With DFT (PBEsol), we obtain for substitutional S on the B site (SB) in CuAl2-type Cr2B (substituted fraction x = 1/8) a substitutional energy of 0.84 eV.